1. lanthanum palladium telluride LaPd$_4$Te$_2$ [P4$_2$/mnm, No. 136]: DFT-r2SCAN electronic density of states N(E$_F$) with SO coupling 0.55 per eV per atom
2. intermetallic Mg$_{14}$HfSn [Amm2, No. 38]: DFT-r2SCAN electronic density of states N(E$_F$) with SO coupling 0.43 per eV per atom
3. intermetallic Ag$_3$InSn$_2$ [Cmcm, No. 63]: DFT-r2SCAN electronic density of states N(E$_F$) with SO coupling 0.26 per eV per atom
4. strontium copper osmium oxide SrCuOsO$_5$ [C2/c, No. 15]: DFT-r2SCAN electronic density of states N(E$_F$) with SO coupling 0.32 per eV per atom
5. Cr1 Ga2 Hf1 [Pnma]: DFT-r2SCAN electronic density of states N(E$_F$) with SO coupling 0.45 per eV per atom
6. Y3Mg3RhAu2 [P-62m]: DFT-r2SCAN electronic density of states N(E$_F$) with SO coupling 0.86 per eV per atom
7. Au3Sn2Sb2 [C2/m]: r²SCAN+rVV10 electronic density of states N(E$_F$) with SO coupling 0.37 per eV per atom
8. CsBi2Cl8 [Cmmm]: r²SCAN+rVV10 electronic density of states N(E$_F$) with SO coupling 0.04 per eV per atom
9. Ba2PtAg2 [C2/m]: DFT-r2SCAN electronic density of states N(E$_F$) with SO coupling 0.44 per eV per atom
10. intermetallic HfTiMo$_{14}$ [Cmmm, No. 65]: DFT-r2SCAN electronic density of states N(E$_F$) with SO coupling 0.49 per eV per atom
11. lead yttrium telluride PbY$_5$Te$_4$ [I4/m, No. 87]: r²SCAN+rVV10 electronic density of states N(E$_F$) with SO coupling 0.43 per eV per atom
12. intermetallic NbCoIr [P6$_3$/mmc, No. 194]: DFT-r2SCAN electronic density of states N(E$_F$) with SO coupling 0.52 per eV per atom, cohesion energy calculated with SO coupling 6.17 eV atom⁻¹
13. intermetallic Sc$_5$IrAl$_4$ [P4/mmm, No. 123]: DFT-r2SCAN electronic density of states N(E$_F$) with SO coupling 0.39 per eV per atom, cohesion energy calculated with SO coupling 4.68 eV atom⁻¹
14. intermetallic NiIr$_4$In$_5$ [P4/mmm, No. 123]: DFT-r2SCAN electronic density of states N(E$_F$) with SO coupling 0.37 per eV per atom
15. intermetallic Ca$_4$IrGa$_{12}$ [Im-3m, No. 229]: DFT-r2SCAN electronic density of states N(E$_F$) with SO coupling 0.50 per eV per atom
16. intermetallic Sr$_3$Pd$_8$Bi [R3m, No. 160]: DFT-r2SCAN electronic density of states N(E$_F$) with SO coupling 0.60 per eV per atom